Calculated properties

We ran r²SCAN on Mg₅SnO₄(BO₃)₂ (space group P2/m, no. 10) and found that its shear elastic modulus is 88 GPa and its Young's modulus is 220 GPa.
We ran r²SCAN on BeAl₂TiO₆ (space group Pnma, no. 62) and found that its shear elastic modulus is 139 GPa and its Young's modulus is 347 GPa.
When Pt₅SbSe₃ (space group Pc, no. 7) is calculated with r²SCAN, the shear elastic modulus is 45 GPa and the Young's modulus is 122 GPa.
We ran r²SCAN+U on Cu3InO6 (space group Cmmm) and found that its shear elastic modulus is 74 GPa and its Young's modulus is 197 GPa.
When CsPbSb (space group P3m1, no. 156) is calculated with r²SCAN, the shear elastic modulus is 10 GPa and the Young's modulus is 25 GPa.
We ran r²SCAN on Cs₂WSe₂S₂ (space group Pnma, no. 62) and found that its shear elastic modulus is 7 GPa and its Young's modulus is 18 GPa.
We ran r²SCAN+rVV10 on CdGa₂SnP₄ (space group I4̄, no. 82) and found that its shear elastic modulus is 43 GPa and its Young's modulus is 108 GPa.
When Ni₄Be₃Ga (space group Im3̄m, no. 229) is calculated with GGA-PBEsol, the shear elastic modulus is 49 GPa and the Young's modulus is 135 GPa.
When TlSbSe₂ (space group R3̄m, no. 166) is calculated with r²SCAN+rVV10, the shear elastic modulus is 24 GPa and the Young's modulus is 61 GPa.
When SrNi₂As (space group R3̄m, no. 166) is calculated with GGA-PBEsol, the shear elastic modulus is 35 GPa and the Young's modulus is 93 GPa.
When Sc2CuSi3 (space group P-6m2) is calculated with r²SCAN, the shear elastic modulus is 55 GPa and the Young's modulus is 141 GPa.
We ran GGA-PBEsol on W3B4 (space group Cmmm) and found that its shear elastic modulus is 208 GPa and its Young's modulus is 512 GPa.
We ran r²SCAN+U on Mg₂MnNb₂O₈ (space group C2/c, no. 15) and found that its shear elastic modulus is 64 GPa and its Young's modulus is 166 GPa.
When Ta₂W₂Mo₂C₃N₃ (space group Imm2, no. 44) is calculated with r²SCAN, the shear elastic modulus is 275 GPa and the Young's modulus is 663 GPa.
We ran r²SCAN on Re₈OsPt (space group P3̄m1, no. 164) and found that its shear elastic modulus is 206 GPa and its Young's modulus is 522 GPa.
We ran r²SCAN+rVV10 on Cs₂Hg₃Se₄ (space group Ibam, no. 72) and found that its shear elastic modulus is 11 GPa and its Young's modulus is 29 GPa.
When Mn₂Ga₃CrO₈ (space group R3̄m, no. 166) is calculated with r²SCAN+U, the shear elastic modulus is 69 GPa and the Young's modulus is 185 GPa.
We ran r²SCAN on InSb2Se4I (space group C2/m) and found that its shear elastic modulus is 15 GPa and its Young's modulus is 38 GPa.
When Pb₃SbTe₂ (space group Immm, no. 71) is calculated with r²SCAN+rVV10, the shear elastic modulus is 19 GPa and the Young's modulus is 50 GPa.
When Li₂ScZrSb₈O₁₅N (space group C2, no. 5) is calculated with r²SCAN+rVV10, the shear elastic modulus is 20 GPa and the Young's modulus is 54 GPa.
We ran r²SCAN+rVV10 on CsZnInTe₃ (space group C2/c, no. 15) and found that its shear elastic modulus is 9 GPa and its Young's modulus is 24 GPa.
When Li₃NbO₄ (space group I4̄2m, no. 121) is calculated with r²SCAN+U, the shear elastic modulus is 33.9 GPa and the Young's modulus is 86.7 GPa.
When Tl₂In₄GeSe₈ (space group P2₁, no. 4) is calculated with r²SCAN, the shear elastic modulus is 11 GPa and the Young's modulus is 27 GPa.
We ran r²SCAN+U on LiCu₃Hf₂O₆ (space group C2/m, no. 12) and found that its shear elastic modulus is 36 GPa and its Young's modulus is 96 GPa.
We ran r²SCAN+rVV10 on Cu2ZnHfTe4 (space group P-42m) and found that its shear elastic modulus is 23 GPa and its Young's modulus is 57 GPa.
We ran r²SCAN on CaDyNi₃P₃O (space group P4/nmm, no. 129) and found that its shear elastic modulus is 62 GPa and its Young's modulus is 157 GPa.
We ran r²SCAN+U on Cs₃CuO₃ (space group Pbca, no. 61) and found that its shear elastic modulus is 12 GPa and its Young's modulus is 31 GPa.
When FeGaRh₂O₆ (space group Pc, no. 7) is calculated with r²SCAN+U, the shear elastic modulus is 90 GPa and the Young's modulus is 240 GPa.
When GaO (space group Aea2, no. 41) is calculated with r²SCAN, the shear elastic modulus is 49 GPa and the Young's modulus is 126 GPa.
When LuBiCl₆ (space group C2, no. 5) is calculated with GGA-PBEsol, the shear elastic modulus is 3 GPa and the Young's modulus is 7 GPa.
We ran r²SCAN on SnTa₂O₆ (space group P4, no. 75) and found that its shear elastic modulus is 71 GPa and its Young's modulus is 181 GPa.
When Bi2O3 (space group Iba2) is calculated with r²SCAN+rVV10, the shear elastic modulus is 28 GPa and the Young's modulus is 67 GPa. When Bi2O3 (β (tetragonal)) is measured, the Young's modulus is 90 GPa (490 nm film on fused quartz, (021) oriented, nanoindentation).